formula & symmetry & measured & method & mean linear thermal expansion coefficient at 300 K (full QHA, PBEsol) [ppm/°C] & degree of cancellation of the positive part of the thermal expansion by negative-γ phonon modes at 300 K with the PBEsol functional [%] \\
\hline
Zn$_2$SiO$_4$ phase II & - & Zn2SiO4 (willemite, R-3): linear thermal expansion coefficient = 3.2 10⁻⁶/K & PBEsol & 2.2 & 42 \\
LiTb$_4$Ga$_6$Al$_6$ & Im-3m & - & PBEsol & 16.5 & 0.00 \\
Sc$_3$TiCo$_4$ & Im-3m & - & PBEsol & 9.1 & 0.00 \\